{"compound": "gaseous InCl2(AsH3)", "system": "name: (arsine)dichloroindium", "method": "binary-encounter-Bethe (BEB) theory on Hartree-Fock orbitals with an ωB97M-V threshold", "remark": "not checked against measurements", "electron-impact total ionization cross section (TICS) at 70 eV [Å²]": 15.1, "electron-impact total ionization cross section (TICS) at 100 eV [Å²]": 14.4, "electron-impact total ionization cross section (TICS) at 200 eV [Å²]": 11.2, "electron-impact total ionization cross section (TICS) at 500 eV [Å²]": 6.54, "electron-impact total ionization cross section (TICS) at 1000 eV [Å²]": 3.97}
{"compound": "gaseous PFBr", "system": "name: bromofluorophosphorus", "method": "binary-encounter-Bethe (BEB) theory on Hartree-Fock orbitals with an ωB97M-V threshold", "remark": "not checked against measurements", "electron-impact total ionization cross section (TICS) at 70 eV [Å²]": 7.78, "electron-impact total ionization cross section (TICS) at 100 eV [Å²]": 7.50, "electron-impact total ionization cross section (TICS) at 200 eV [Å²]": 5.90, "electron-impact total ionization cross section (TICS) at 500 eV [Å²]": 3.46, "electron-impact total ionization cross section (TICS) at 1000 eV [Å²]": 2.09}
{"compound": "gaseous SbH2(vinyl)", "system": "name: dihydrido(vinyl)antimony", "method": "binary-encounter-Bethe (BEB) theory on Hartree-Fock orbitals with an ωB97M-V threshold", "remark": "not checked against measurements", "electron-impact total ionization cross section (TICS) at 70 eV [Å²]": 10.2, "electron-impact total ionization cross section (TICS) at 100 eV [Å²]": 9.58, "electron-impact total ionization cross section (TICS) at 200 eV [Å²]": 7.19, "electron-impact total ionization cross section (TICS) at 500 eV [Å²]": 4.04, "electron-impact total ionization cross section (TICS) at 1000 eV [Å²]": 2.41}
{"compound": "gaseous SbH2", "system": "name: antimony dihydride", "method": "binary-encounter-Bethe (BEB) theory on Hartree-Fock orbitals with an ωB97M-V threshold", "remark": "not checked against measurements", "electron-impact total ionization cross section (TICS) at 70 eV [Å²]": 5.76, "electron-impact total ionization cross section (TICS) at 100 eV [Å²]": 5.16, "electron-impact total ionization cross section (TICS) at 200 eV [Å²]": 3.65, "electron-impact total ionization cross section (TICS) at 500 eV [Å²]": 1.96, "electron-impact total ionization cross section (TICS) at 1000 eV [Å²]": 1.14}